Mo2Ti3 [R-3m, #166] by HISS → electronic density of states near the Fermi level (within about 0.2 eV) 0.579 states/eV per atom
Al3Bi4Ga2P [R3m, #160], on the lattice of Ga2Al3PSb4 by hybrid DFT (HSE06) → electronic density of states near the Fermi level (within about 0.2 eV) 0.021 states/eV per atom
Ni4PtZr [F-43m, #216], at 2.5 GPa by HSE12s → electronic density of states near the Fermi level (within about 0.2 eV) 0.557 states/eV per atom
Al2Fe3Sn [P-3m1, #164] by SCAN → electronic density of states near the Fermi level (within about 0.2 eV) 0.519 states/eV per atom, spin polarization around the Fermi energy -46.52 %, largest local magnetic moment (spin contribution) 2.196 μ_B
Ge2TaV2Zr [P4mm, #99] by DFT (PBEsol) → electronic density of states near the Fermi level (within about 0.2 eV) 0.428 states/eV per atom, GH 66.32 GPa, E_Hill 177.6 GPa, elastic constant C11 229.9 GPa, elastic constant C12 208.3 GPa, elastic constant C13 106.2 GPa
ScTe [P63/mmc], +1.6% biaxial strain in the (0001) plane by TM → electronic density of states near the Fermi level (within about 0.2 eV) 0.573 states/eV per atom, elastic strain energy 3.122 meV/atom, average in-plane stress (tensile positive) 1.270 GPa
GaHg2Y3 [P4/mmm, #123], on the lattice of Y3Au2Ga by mBEEF → electronic density of states near the Fermi level (within about 0.2 eV) 0.632 states/eV per atom
Mg3PdZn2 [P4/mmm] by HSE12+SOC → electronic density of states near the Fermi level (within about 0.2 eV) 0.252 states/eV per atom
Cu2Ir [C2/m, #12] by DFT (PBEsol) → electronic density of states near the Fermi level (within about 0.2 eV) 1.177 states/eV per atom, GH 69.61 GPa, E_Hill 189.4 GPa, νH 0.361, aggregate compressional wave velocity VP 4.734 km s⁻¹, vt (polycrystal) 2.210 km s⁻¹
MoPt5 [Cmmm, #65] by hybrid DFT (HSE06) → electronic density of states near the Fermi level (within about 0.2 eV) 0.720 states/eV per atom
CuHfIr2 [I4/mmm, #139], on the lattice of TaIr2Cu by DFT (LDA) → electronic density of states near the Fermi level (within about 0.2 eV) 0.664 states/eV per atom, Fermi velocity averaged over the Fermi surface 4.256 10⁵ m/s
B2 GaRh [Pm-3m, #221] by DFT (LDA) → electronic density of states near the Fermi level (within about 0.2 eV) 0.394 states/eV per atom, Fermi velocity averaged over the Fermi surface 4.720 10⁵ m/s